{"compound": "ordered In₀.₁₂₅Ga₀.₈₇₅As", "space_group": "F4̄3m", "method": "AMSET (on r²SCAN's bands)", "mobility of electrons in the cell [cm²/(V s)]": 9990.3, "mobility of holes in the cell [cm²/(V s)]": 294.0}
{"compound": "AlRuVTi", "space_group": "F4̄3m", "method": "DFT-r2SCAN", "formation energy [eV per atom]": -0.6}
{"compound": "La2Fe3Ga9", "space_group": "Cmcm", "method": "DFT-r2SCAN", "density [g/cm³]": 7.26, "energy above competing phases [meV/atom]": 118, "cohesive energy [eV/atom]": 3.71, "states at Fermi level [per eV per atom]": 0.40}
{"compound": "OsW₃C₂(0001)", "space_group": "P6̄m2", "method": "DFT-r2SCAN", "surface energy [J/m²]": 3.1}
{"compound": "VPt2Sb3", "space_group": "R-3", "method": "r²SCAN+rVV10", "volume [Å³ per atom]": 23}
{"compound": "chalcopyrite ZnGeSb₂(116)", "method": "DFT-r2SCAN", "surface energy [J/m²]": 0.6}
{"compound": "RuLaSi", "space_group": "P4/nmm", "method": "r²SCAN+rVV10", "density [g/cm³]": 6.98, "cohesive energy [eV/atom]": 6.08, "states at Fermi level [per eV per atom]": 0.73}
{"compound": "AlPO4", "space_group": "I-42m", "method": "DD-r²SCANH", "calculated band gap [eV]": 9.4, "measured": "AlPO4 (phase not stated): optical gap 8.1 eV"}
{"compound": "Ir₂TiSc", "space_group": "Fm3̄m", "method": "DFT-r2SCAN", "density [g/cm³]": 12.57, "cohesive energy [eV/atom]": 6.69, "states at Fermi level [per eV per atom]": 0.662}
{"compound": "KGaTe2", "space_group": "I4/mcm", "method": "DFT-r2SCAN", "magnetic moment [μB per atom]": 0.0}
{"compound": "HfTiMnNiSi2", "space_group": "P31m", "method": "PBEsol+DMFT at 600 K with a fixed double counting, paramagnetic", "paramagnet's gap by DMFT [eV]": 0.0, "mass enhancement by DMFT": 1.73, "electronic heat capacity coefficient γ by DMFT, per formula unit [mJ/(mol K²)]": 20.0, "instantaneous local moment by DMFT [μB]": 2.3, "lasting local moment by DMFT [μB]": 1.08}
{"compound": "ordered Hf₀.₈₇₅Zr₀.₁₂₅O₂", "space_group": "P1", "method": "PBE0", "magnetic moment [μB per atom]": 0.0}
{"compound": "Pd₉Ni₂Nb", "space_group": "P3̄m1", "system": "double counting: fixed, bands: r2scan, kelvin: 600", "method": "r²SCAN+DMFT at 600 K with a fixed double counting, paramagnetic", "paramagnet's gap by DMFT [eV]": 0.0, "paramagnet's largest lasting local moment along one axis by DMFT [μB]": 0.53, "largest instantaneous local moment along one axis by DMFT [μB]": 1.70}
{"compound": "ZnGa2SiO6", "space_group": "Imma", "method": "DFT-r2SCAN", "calculated least direct gap [eV]": 3.45}
{"compound": "Ta₂Ti₃C₄", "space_group": "C2/m", "method": "DFT-r2SCAN", "magnetic moment [μB per atom]": 0.0}
{"compound": "Os₉W(101̄0)", "space_group": "P6₃/mmc", "method": "DFT-r2SCAN", "work function [eV]": 5.0}
{"compound": "MgY₂Te₄", "space_group": "C222", "system": "nonmagnetic calculation", "method": "r²SCAN+rVV10", "formation energy [eV per atom]": -1.5}
{"compound": "Nb4Fe5Ge3", "space_group": "C2/m", "method": "DFT-r2SCAN", "magnetic moment [μB per atom]": 0.0}
{"compound": "ScVWO7", "space_group": "P21/c", "method": "DFT-r2SCAN", "magnetic moment [μB per atom]": 0.0}
{"compound": "Pt₈ReO₃₂PS₆", "space_group": "P2", "method": "DFT-HSE06", "calculated band gap with spin-orbit coupling [eV]": 1.33}
{"compound": "OsLuTm₄Te₄", "space_group": "P1̄", "method": "r²SCAN+rVV10", "volume [Å³ per atom]": 28}
{"compound": "Cu₅ThSb₃", "space_group": "P6₃/mmc", "method": "r²SCAN+rVV10", "magnetic moment [μB per atom]": 0.0}
{"compound": "HP-Bi2O3", "space_group": "P31c", "method": "DFT-HSE06", "calculated least direct gap [eV]": 2.63, "measured": "Bi2O3 (β, tetragonal, P-421c): band gap 2.58 eV"}
{"compound": "SrGe₂O₅", "space_group": "P4₃", "method": "r²SCAN+U", "formation energy [eV per atom]": -2.4}
{"compound": "CuCa₂LiSeS₂", "space_group": "R3m", "method": "DFT-r2SCAN", "shear modulus [GPa]": 40, "Young's modulus [GPa]": 99}
{"compound": "IrCu₂O₄", "space_group": "P2/m", "method": "DFT-r2SCAN", "volume [Å³ per atom]": 13}
{"compound": "Ag2Cu3O6", "space_group": "P-1", "method": "DFT-r2SCAN", "volume [Å³ per atom]": 12}
{"compound": "Be₂MnNb", "space_group": "R3̄m", "method": "DFT-PBEsol", "formation energy [eV per atom]": -0.1}
{"compound": "CuY₃As₂O₂", "space_group": "R3m", "method": "r²SCAN+rVV10", "volume [Å³ per atom]": 18}
{"compound": "Fe6Pd", "space_group": "Pmmm", "method": "DFT-r2SCAN", "largest atomic moment [μB]": 3.13, "magnetisation [T]": 2.31, "size of the spin polarisation at Fermi level [%]": 42, "lead of parallel spins over the best other order [meV per magnetic atom]": 37}
{"compound": "ZnCu₃O₄", "space_group": "P2/c", "method": "DFT-r2SCAN", "formation energy [eV per atom]": -0.9}
{"compound": "Ge2TaO6", "space_group": "C2/c", "method": "DFT-r2SCAN", "calculated band gap [eV]": 2.5}